First-principles data

* monoclinic HfO2 (P21/c), Re on Hf's site, net spin 1 μB at charge -2 and 0 μB at charge -3, in a metastable form at charge -2: DD-r2SCAN (remark: one charge is never the lowest (negative U); such barriers missed their lab check, and real ones can be far lower) classical thermal barrier for electron capture from the 1D configuration-coordinate model, starting charge state -2 0.03 eV, Marcus activation energy for electron capture by the defect in charge state -2 0.02 eV